Calculations on Cl substituting for S (Cl<sub>S</sub>) in UOS in P4/nmm (1-in-8 replacement) with hybrid DFT (HSE06) (remark: doubtful: it includes the strain energy of another functional's geometry) yield a substitution energy of -0.14 eV.
Calculations on Ta substituting for Zr (Ta<sub>Zr</sub>) in Zr<sub>2</sub>NiZn<sub>3</sub> in P6<sub>3</sub>/mmc (1-in-12 replacement) with SOGGA yield a substitution energy of 0.86 eV.
Calculations on Hf substituting for In (Hf<sub>In</sub>) in Mg<sub>2</sub>CuInSe<sub>4</sub> in Cm (1-in-6 replacement) with r2SCAN+D3(BJ) (remark: doubtful: it includes the strain energy of another functional's geometry) yield a substitution energy of -0.41 eV.
Calculations on Sn substituting for As (Sn<sub>As</sub>) in La<sub>2</sub>Pd<sub>2</sub>PAsO<sub>2</sub> in P4mm (1-in-4 replacement) with DFT (PBEsol) yield a substitution energy of 0.15 eV.
With PET-OMat-S (machine-learned potential), we obtain for Sn substituting for Ti (site 1 of 6) in Ti2CN in P3m1 (1 in 24) a substitution energy of 6.34 eV.
Calculations on Hg substituting for In (Hg<sub>In</sub>) (site 1 of 2) in In<sub>2</sub>PbBr<sub>6</sub> in R3 (1-in-8 replacement) with hybrid DFT (HSE06) yield a substitution energy of 2.56 eV.
With hybrid DFT (HSE06), we obtain for Rb substituting for Ba (Rb<sub>Ba</sub>) (10-fold site) in Ba<sub>3</sub>AlO<sub>5</sub> in I4/mcm (1-in-24 replacement) a substitution energy of 5.18 eV.
With DFT (PBEsol), we obtain for Co substituting for Ir in D019 WIr3 in P63/mmc (1 in 18) a substitution energy of 0.38 eV.